First-principles data

hybrid DFT (HSE06) run on IrSc3O6 (space group #148) finished: calculated lowest direct bandgap = 3.87 eV
DFT (r2SCAN) run on Ga8PbSr3S16 (space group #70) finished: cell volume per atom = 23.6 Å^3/atom
DFT (r2SCAN) run on Sr3Li2B26 (space group #55) finished: incompressibility = 153 GPa
DFT (r2SCAN) run on Tl2GeO3 (space group #64) finished: incompressibility = 18 GPa
r2SCAN, at 300 K with vibrations run on TaAl3N4 (space group #194) finished: r2SCAN volume at 300 K including vibrational effects = 8.94 Å^3/atom
HSE06, as a correction to r2SCAN+rVV10 run on GaAcLaN3(010) surface (space group #15) (remark: about 1.3 eV more on a face of like energy) finished: HSE06 E_vac − E_VBM at the most stable surface = 2.52 eV, HSE06 electron affinity = -0.15 eV
r2SCAN+U run on LiSr8Cu3As7O32Cl (space group #1) finished: D_calc = 4.05 g/cm3
r2SCAN+rVV10 run on HfAg2I2Cl4 (space group #13) finished: D_calc = 4.91 g/cm3, E_compound − E_competing phases = 13 meV atom⁻¹, cohesive energy per atom = 3.66 eV per atom
DFT (r2SCAN) run on MnCsN2 (space group #227) (remark: the magnetic order is undecided) finished: net magnetic moment μ = 0.00 Bohr magnetons per atom
DFT (r2SCAN) run on Ta5W4C10 (space group P-1), interstitial He (remark: in a cell of 19 atoms) finished: binding energy of a single interstitial He atom = -1.08 eV, relaxation volume of one He interstitial = 2.2 Å^3
DFT (r2SCAN) run on B14O (space group #160) finished: cell volume per atom = 7.7 Å^3/atom
r2SCAN+rVV10 run on AlMgCsTe3(001) surface (space group #15) finished: surface energy per unit area = 0.23 J/m²